Simulation summary

* RbCeNiSe3 [Cmcm]: r2SCAN+rVV10 occupied Ni 3d band centre relative to the VBM -1.82 eV, 4p-projected electron count per Se site in the occupied bands 4.7, occupied Se 4p band centre relative to the VBM -2.55 eV
* hexagonal Zr₂Ti₃Al [#190]: DFT (r2SCAN) unscreened Drude plasma frequency ħω_p 2.11 eV, minimum unscreened plasma energy over polarizations 1.77 eV, first (lowest) plasmon energy 16.53 eV, solar-weighted absorptance of an optically thick sample 42 %, T_lum (film thickness 10 nm) 17 %, width of the photon-energy range with hyperbolic dispersion 0.00 eV
* orthorhombic CaAg₇Al₅ [#44]: DFT (r2SCAN) CIELAB lightness L* 86, CIELAB red-green coordinate a* -1, b* 0.00, chroma (C*ab) 1
* YAl2CmO6 [Imm2]: DFT (r2SCAN) theoretical minimum direct energy gap 3.75 eV